Simulation summary

We ran DFT-r2SCAN on AlGe2MoN5 (Cmc21, No. 36) and found that its E_form is -0.59 eV atom⁻¹.